Crystal  Method  Remark  Result
amorphous titanium zinc niobium oxide (Ti0.63Zn0.22Nb0.15O1.855)  r²SCAN+rVV10  a learned potential made the glass  mass density 4.369 g/cm^3; modulus of elasticity 106 GPa; avg. CN of cations 5.41; mean bond length 1.959 angstrom; ΔE_form -2.95 eV atom⁻¹
amorphous zinc gallium indium silicon oxide (Zn0.66Ga0.22In0.06Si0.06O1.2)  r²SCAN+rVV10  a learned potential made the glass  mass density 5.380 g/cm^3; modulus of elasticity 91.9 GPa; avg. CN of cations 4.33; mean bond length 1.960 angstrom; ΔE_form -1.79 eV atom⁻¹
a-HfSiZrON (21.8 at.% Hf, 8.6 at.% Si, 5.4 at.% Zr, 49.4 at.% O and 14.8 at.% N)  r²SCAN+rVV10  a learned potential made the glass  mass density 7.446 g/cm^3; modulus of elasticity 133 GPa; avg. CN of cations 5.62; mean bond length 2.050 angstrom; ΔE_form -3.02 eV atom⁻¹
amorphous silicon sodium calcium oxide (Si0.82Na0.12Ca0.06O1.76)  r²SCAN+rVV10  a learned potential made the glass  mass density 2.359 g/cm^3; modulus of elasticity 63.2 GPa; avg. CN of cations 4.22; mean bond length 1.793 angstrom; ΔE_form -2.94 eV atom⁻¹
a-Te-Se-Ge (26 at.% Se and 22 at.% Ge, balance Te)  r²SCAN+rVV10  a learned potential made the glass  mass density 5.014 g/cm^3; modulus of elasticity 17.9 GPa; average coordination number Z 2.51; mean bond length 2.581 angstrom; ΔE_form -0.0242 eV atom⁻¹
amorphous Hf77Ta17Al6 oxide  r²SCAN+rVV10  a learned potential made the glass  mass density 8.980 g/cm^3; modulus of elasticity 136 GPa; avg. CN of cations 6.33; mean bond length 2.075 angstrom; ΔE_form -3.57 eV atom⁻¹
a-Se-Ge-Sb (33 at.% Ge and 33 at.% Sb, balance Se)  r²SCAN+rVV10  a learned potential made the glass  mass density 5.306 g/cm^3; modulus of elasticity 32.2 GPa; average coordination number Z 3.06; mean bond length 2.607 angstrom; ΔE_form -0.0291 eV atom⁻¹
a-Te-Se-Si-Ge (27.9 at.% Se, 20 at.% Si and 18 at.% Ge, balance Te)  a learned potential  -  mass density 4.182 g/cm^3; atomic number density ρ0 29.90 atoms/nm³; MCN 2.769
amorphous indium tin tungsten oxide (In0.48Sn0.33W0.19O1.95)  r²SCAN+rVV10  a learned potential made the glass  mass density 6.889 g/cm^3; modulus of elasticity 96.4 GPa; avg. CN of cations 5.83; mean bond length 2.080 angstrom; ΔE_form -1.89 eV atom⁻¹
amorphous Al64Nb19Ti17 oxide  r²SCAN+rVV10  a learned potential made the glass  mass density 3.793 g/cm^3; modulus of elasticity 132 GPa; avg. CN of cations 5.04; mean bond length 1.875 angstrom; ΔE_form -3.15 eV atom⁻¹
a-ZTO (Sn:Zn = 78:22)  r²SCAN+rVV10  a learned potential made the glass  mass density 6.399 g/cm^3; modulus of elasticity 122 GPa; avg. CN of cations 5.56; mean bond length 2.055 angstrom; ΔE_form -1.71 eV atom⁻¹
amorphous Hf59Ba28Ge13 oxide  r²SCAN+rVV10  a learned potential made the glass  mass density 7.287 g/cm^3; modulus of elasticity 84.8 GPa; avg. CN of cations 6.18; mean bond length 2.297 angstrom; ΔE_form -3.36 eV atom⁻¹